DFT results

compound & system & method & max. Ti restoring force [eV/Å] & upward displacement of the Ti atom at maximum force [angstrom] & outgoing angle θ$_{out}$ measured from the normal as the Ti gets clear of the surface [deg] & in-plane E$_{k}$ of the Ti recoil as it escapes the surface [eV] & kinetic energy in the slab upon escape of the titanium atom [eV] & maximum slab-atom displacement d$_{max}$ as the Ti clears the surface [angstrom] \\
\hline
TiN(100) in which 11.2 N per nm² have been replaced by O, from an initially bare slab & recoil ejection of Ti from the surface, Ti atom 0.88 Å below the topmost atom, with 5 Ti-O bonds to the surface, 5.955 eV recoil along the outward surface normal, 0.71 nm² cell, 0 K, single trajectory & r²SCAN molecular dynamics & 2.27 & 1.48 & 48 & 0.24 & 0.51 & 0.26 \\